Computed values

Calculations on CaYZn10 (Pmmm) with r2SCAN meta-GGA yield a g(EF) of 0.30 per eV per atom.
Calculations on rhombohedral Ba8Bi10O27 (#148) with r2SCAN meta-GGA yield a volume of 16.7 Å³/atom.